Calculated properties

crystal & symmetry & system & theory & remark & result \\
\hline
monoclinic hafnium oxide & - & substitutional tantalum impurity at the hafnium site next to hydrogen in an interstitial position (Ta$_{Hf}$–H$_{i}$), charge 0, C1 symmetry, atom: the defect's H, with 1 Ta, 2 O and 1 Hf as neighbours & r2SCAN meta-GGA & - & Einstein frequency along the stiffest axis (all other atoms fixed) 1928 cm⁻¹; ν̃_E (intermediate-stiffness axis, all other atoms fixed) 1257 cm⁻¹; lowest principal Einstein frequency of the atom with the rest of the lattice held fixed 977 cm⁻¹ \\
a shorted capacitor of tetragonal (P4mm) PbZr0.5Ti0.5O3 (001) between NiO2-ended LaNiO3(001) electrodes & - & 17 cation planes thick, ending in PbO, ordered alloy, cubic perovskite LaNiO3 strained to fit the film, abrupt single-domain model & spin-polarized r2SCAN+rVV10 on geometries relaxed without spin & the same calculation in r2SCAN+rVV10 missed its lab check; the electrode is strained by up to 5.1%; sensitive to spin; carriers spilled into the film in r2SCAN+rVV10, so barriers and fields reflect a pinned band edge, not the interface; includes any change in the interface's bonding & electron barrier change ΔΦ$_n$ upon polarization switching (away from the electrode minus toward it) 1.22 eV \\
noncrystalline SiO$_2$ having OH at an areal density of 4.1 per nm², plus the surface species produced by O-H* + Ru(PhEt)(Et-chd) → O-Ru(PhEt)(Et-chd·H)* & - & H2 adsorbed, 1.45 nm² slab cell, gas phase at 10 Pa & transition-state theory on rev-vdW-DF2//r2SCAN+rVV10 & not checked against measurements; one patch of a glass that a learned potential made; the precursor's own reaction is doubtful; the slab has a lower form & log10 of the equilibrium fractional coverage of the molecular (non-dissociated) precursor state at 250 °C, ignoring its reactions -8.0 \\
bare cobalt(0001) & - & reaction [C5H7O2]* + MoCl5 → Cl* + [C5H7O2]MoCl4* at a full inhibitor layer of acetylacetone (enol) (bound by Hacac → C5H7O2* + ½ H2; 2.7 per nm²), slab cell with a surface area of 1.47 nm² & optB88-vdW//r2SCAN+rVV10 & not checked against measurements; from a constrained structure, not a true saddle; the top may be a constrained point on the way into the layer & transition-state energy relative to the separated reactants 0.37 eV \\
surface reaction Al(C$_2$H$_5$)$_3$(a) → Al(C$_2$H$_5$)$_2$(a) + C$_2$H$_5$(a) on Al-terminated θ-CuAl$_2$(001) in the presence of preadsorbed Cl (8.2 atoms nm⁻²) & - & lateral cell area: 1.46 nm² & rev-vdW-DF2 & this method missed its lab check on clean surfaces' barriers; the surface itself rearranges & E$_{TS}$ − E$_{IS}$, with the adsorbed reactant as initial state 0.47 eV \\
HfZrO4 & Cmmm & interstitial N, with the pure elements as reservoirs & HSE06 hybrid DFT & a lower state may be missing; not checked against measurements & defect formation energy at mid-gap 4.18 eV; favored charge state for the Fermi level at the gap center -1 e; formation energy at the VBM for charge state +3 -0.51 eV; formation energy at the VBM for charge state +2 0.93 eV; formation energy at the VBM for charge state +1 2.80 eV; formation energy at the VBM for charge state 0 4.70 eV \\
the gas-phase dissociative ionization e⁻ + P2H4 → PH2⁺ + PH2 + 2 e⁻ & - & parent molecule: diphosphane & CCSD(T)//ωB97X-D3(BJ) & not checked against measurements & thermochemical threshold E$_{th}$(0 K) 12.15 eV \\
amorphous InGaZnO$_4$ with a low mass density of 5.53 g cm⁻³ & - & O atom (bonded to 2 Ga and 1 Zn; 3.30 Å from the defect) at an O vacancy (charge 0; the missing O was bonded to 1 In, 2 Ga and 1 Zn; nearest metals Ga at 1.7 Å, Zn at 1.8 Å, In at 2.4 Å, Ga at 2.5 Å and Ga at 3.4 Å) & LAK on r2SCAN geometries & such values missed their lab check; a learned potential made the glass & NQCC C_Q for ¹⁷O 5.03 MHz \\
bare ruthenium(0001) & - & MoCl5 adsorbed on a full inhibitor layer of butylphosphonic acid (bound by BuPO3H2 → PC4H10O3* + ½ H2; 5.7 per nm²), less one molecule per cell,, 1.57 nm² slab cell, gas phase at 10 Pa & transition-state theory on r2SCAN+rVV10 & not checked against measurements; each molecule is taken to wait as the bound ion; the adsorbed precursor is ionized, so this holds only at about one per cell; the reference layer relaxed to a lower form; with estimated vibrations & log10 of the equilibrium fractional coverage of the molecular (non-dissociated) precursor state at 400 °C, ignoring its reactions 0.0 \\
gas-phase formation of AlH(CH$_3$)$_2$ and CH$_3$SiH$_2$SiH$_3$ from Al(CH$_3$)$_3$ and Si$_2$H$_6$ via ligand exchange & - & - & ωB97X-D3(BJ) & - & R_Al–C (reacting bond in reactant 1) 1.96 Å; Mayer bond order (MBO) of the reactive Al–C bond in the first reactant 1.05; Hirshfeld stockholder charge of the first reactant's aluminum atom 0.59 e; d(Si–H) of the reacting bond in the second reactant 1.49 Å; Mayer bond order in reactant 2 of the Si–H bond involved in the reaction 0.95; Hirshfeld charge of the reacting Si atom in the second reactant 0.2 e \\
hafnium nitride & Fm$\bar{3}$m & Mn on Hf's site at the coherent twin boundary through the cations on (111) & PBEsol on r2SCAN geometries & not checked against measurements & segregation energy at the site closest to the fault plane (negative = bound) 0.360 eV; minimum segregation energy among sites near the fault, negative if attractive 0.045 eV \\
bare Cu(111) versus amorphous HfO2 with 6.7 OH per nm² & - & initial uptake of HfCl4 after the inhibitor pyrrole (100 Pa; a layer with a one-molecule gap in each cell wherever it stays), precursor at 10 Pa & transition-state theory on rev-vdW-DF2//r2SCAN+rVV10 (no better than guessing on published processes) & this method missed its lab check on sticking probabilities; first steps on ideal surfaces, not a film's selectivity; one patch of a glass that a learned potential made; the limits are for a further step that takes 1 s or no time; this approach missed its lab check on selectivity; uptake on Cu(111) is rough; uptake on HfO2 is rough & lower limit of log10 of the uptake-rate ratio Cu(111)/HfO$_2$ at 150 °C -8.8; upper limit of log10 of the uptake rate on Cu(111) over that on HfO$_2$ at 150 °C 0.0 \\
gas-phase electron-impact dissociative ionization AuS + e⁻ → Au⁺ + S + 2e⁻ & - & - & B2GP-PLYP-D3(BJ)//ωB97X-D3(BJ) & not checked against measurements; includes a large, rough spin-orbit shift & thermochemical threshold E$_{th}$(0 K) 11.89 eV \\
interstitial F at a high-Σ asymmetric grain boundary in bcc Mo (Σ75, (3 $\bar{4}$ 0)/(2 $\bar{1}$1 10), 52.2°) & - & rank 1 among 129 sites, lowest MLIP energy first, solute density 0.67 nm⁻² & RPBE & not checked against measurements & segregation energy E$_{seg}$, referenced to the lowest-energy site in bulk Mo (negative means segregation is favorable) -2.85 eV \\
2×1-reconstructed Si(100) with each dimer atom terminated by one H & - & reaction Si-H* + Hf(NEtMe)4 → Si-Hf(NEtMe)3* + HNEtMe (ligand exchange on a hydrogen-ended surface), lateral cell area of 1.18 nm² & rev-vdW-DF2//r2SCAN+rVV10 & not checked against measurements & binding energy before reaction (negative if bound) -0.78 eV; E$_{rxn}$ (separated products vs. separated reactants) -0.03 eV; ΔE$_{rxn}$ from the separated reactants to the separated products, at the most favourable site found -0.29 eV; energy change from separated reactants to products still adsorbed on the surface -0.30 eV; energy required to desorb the gaseous product 0.27 eV \\
cyclo[CCCH$_2$CH$_2$CHCHCH$_2$CH]* + * → cyclo[CCCH$_2$CHCHCHCH$_2$CH]* + H* over Rh(211) & - & - & r2SCAN+rVV10//rev-vdW-DF2 & not checked against measurements; the slab's lower magnetic state isn't used & reaction energy E$_{rxn}$, non-interacting separate adsorbates -0.09 eV \\
dissociation of adsorbed Nb(CH$_3$)Cl$_2$ into Nb(CH$_3$)Cl* and Cl* on Si-terminated NbSi$_2$(10$\bar{1}$2) & - & - & rev-vdW-DF2 & this method missed its lab check; the surface itself rearranges & E$_{TS}$ − E$_{IS}$, with the adsorbed reactant as initial state 0.52 eV \\
SiGe (F-43m) with Bi on 3.12% of the Ge sites (7.3×10²⁰ cm⁻³) & - & ordered alloy, periodic array of neutral dopants, at the undoped r2SCAN lattice, no spin-orbit coupling & r2SCAN meta-GGA & the same calculation in HSE06 missed its lab check & Fermi level position above the VBM 0.937 eV; m*$_{opt}$ (electrons) 0.362 m_0; unscreened plasma energy ħω_p 1.67 eV \\
bare TiN(100) surface & - & Mo(C6H6)2 adsorbed on a full inhibitor layer of aniline (bound by aniline → C6H6N* + ½ H2; 4.5 per nm²), less one molecule per cell,, 1.78 nm² slab cell, gas phase at 10 Pa & transition-state theory on r2SCAN+rVV10 & not checked against measurements; a structure isn't fully relaxed; with estimated vibrations & log10 of the equilibrium fractional coverage of the molecular (non-dissociated) precursor state at 250 °C, ignoring its reactions -5.2 \\
O⁻ production by DEA to gas-phase InOF with InF as the neutral fragment & - & - & r2SCAN-D4//ωB97X-D3(BJ) & not checked against measurements & thermochemical threshold E$_{th}$(0 K) 0.71 eV \\
anatase TiO$_2$(101) fluorinated to 10.3 F per nm² & - & reaction Ti* + 4 F* + 2 Sn(acac)2(g) → Ti vacancy + TiF2(acac)2(g) + 2 SnF(acac)(g) at a top Ti atom (originally bonded to 4 O and 2 F), A = 1.16 nm² per surface cell & RPBE//r2SCAN+rVV10 & r2SCAN+rVV10 missed its lab check on which materials etch & overall energy of reaction per atom etched 0.75 eV \\
bare W(110) & - & reaction Ru(PhEt)(Et-chd) → C16H21Ru* + H* (by C-H scission; Ru(PhEt)(Et-chd) = (1-ethyl-1,4-cyclohexadiene)(ethylbenzene)ruthenium), 1.13 nm² cell & optB88-vdW//r2SCAN+rVV10 & r2SCAN+rVV10 missed its lab check on barriers; crowded by its periodic images; the adsorbed molecule has a nearly broken bond & E$_a$ from the adsorbed state 0.23 eV \\
*CH$_3$CH(CH$_3$)N → *CH$_3$C(CH$_3$)N + *H over Cu(111) & - & - & rev-vdW-DF2 & not checked against measurements & reaction energy E$_{rxn}$, non-interacting separate adsorbates -0.02 eV \\
isolated neutral Br–Y diatomic system & - & lowest-energy state found, with respect to the isolated atoms & scalar-relativistic r2SCAN & not checked against measurements & pair potential V(r) at r = 1.3 Å 56.00 eV; pair potential V(r) at r = 1.4 Å 38.10 eV; pair potential V(r) at r = 1.5 Å 24.74 eV; pair potential V(r) at r = 1.6 Å 15.39 eV; pair potential V(r) at r = 1.8 Å 4.245 eV; pair potential V(r) at r = 2 Å -1.137 eV \\